Computed values

When wurtzite AlN in P6_3mc (density: 18, kelvin: 300, masses: electron 0.31 hole 1.78) is calculated with py-sc-fermi, the log10 of the free electrons per cm³ at 300 K is 6.5.